| Compound | System | Functional | Remark | Result |
|---|---|---|---|---|
| substitutional N on an O site near the amorphous Al₂O₃/amorphous InGa₃Zn₂O₈ interface | interface 1, depth 1.2 Å into a-Al₂O₃, CN(Al) = 2, CN(Ga) = 1 | HISS | one site in one model; includes a wider rearrangement of the stack; not converged with the cell's size; an unsure charge correction; the same calculation in HSE06 missed its lab check | thermodynamic charge-state transition energy (+5/+4) measured from the valence band top of amorphous InGa₃Zn₂O₈ 1.57 eV; thermodynamic charge-state transition energy (+4/+1) measured from the valence band top of amorphous InGa₃Zn₂O₈ 2.00 eV |
| substitutional N on an O site near the amorphous HfO₂/amorphous InGa₃Zn₂O₈ interface | 5.5 Å deep in the a-HfO₂ layer measured from interface 1, bonded to 4 Hf | hybrid DFT (HSE06) | one site in one model; includes a wider rearrangement of the stack; this method missed its lab check | thermodynamic charge-state transition energy (+2/-1) measured from the valence band top of amorphous InGa₃Zn₂O₈ 2.66 eV; (+2/-1) charge transition level below the CBM of amorphous InGa₃Zn₂O₈ 0.20 eV; thermodynamic charge-state transition energy (+2/-1) measured from the valence band top of amorphous HfO₂ 2.14 eV; (+2/-1) charge transition level below the CBM of amorphous HfO₂ 3.42 eV |